Crystal & Case & Theory & Remark & Free-surface segregation energy from an interstitial site in bulk CoSi (negative if bound) (solute on the CoSi fracture surface) [eV] \\
\hline
interstitial H at the coincidence interface of B20 CoSi(001) with O-terminated α-quartz SiO2(0001) & Γ = 1/1.54 atoms/nm², 8:7 interface supercell, twisted by 0°, SiO$_2$ lattice strained 2.9% and 1.8% & r²SCAN & not checked against measurements; an idealized interface, with no sites tried inside the SiO2; the partner has distorted; r2SCAN probably overstates its magnetism; the host has moments that may be an artifact; the interface was relaxed in a higher electronic state; the conductor would break within itself first; the fracture surfaces are metastable; the bare oxygen-rich face may have a lower form & -1.64 \\